r2SCAN+rVV10 gives C8H8O4F2 in P-1, No. 2 a bulk modulus K of 17 GPa.

r2SCAN predicts that Bi3O10P2 in P-1, No. 2 has a bulk modulus K of 70 GPa.

r2SCAN predicts that titanium monoselenide in Pnma, No. 62 has a bulk modulus K of 108 GPa.

r2SCAN predicts that AgMg4Sc5 in P4/mmm, No. 123 has a bulk modulus K of 56 GPa.

r2SCAN+rVV10 predicts that Al2InAg3Se6 in I-4, No. 82 has a bulk modulus K of 58 GPa.

r2SCAN predicts that TiSc5P6 in C2/m, No. 12 has a bulk modulus K of 109 GPa.

r2SCAN gives HfNaRbF6 in P-31c, No. 163 a bulk modulus K of 22 GPa.

r2SCAN gives Y5LaSe6 in C2/m, No. 12 a bulk modulus K of 82 GPa.